r2SCAN gives ordered HgSe0.125Te0.875 in Pmm2 a formation energy of -0.20 eV/atom.